La2Ir2Ni (space group Immm, orthorhombic), (001) in-plane biaxial strain of +4.5%, no out-of-plane cell relaxation by LDA -> computed Eg 0.00 eV
CaMoSe4 (space group I41/a, tetragonal) by PET-OMAD-S (machine-learned potential) -> Hill shear modulus 11.14 GPa, VRH Young's modulus 30.42 GPa, elastic tensor component C11 58.94 GPa, elastic tensor component C12 30.73 GPa, elastic tensor component C13 29.36 GPa, elastic tensor component C33 44.85 GPa